HfTiRuPtSb2 [#9] (uniaxial ε_[010] = +2.4%, ε_⊥ = 0) was studied in r²SCAN, where its lowest Γ-point phonon frequency excluding acoustic modes (imaginary reported as negative) equals 89.84 cm^-1.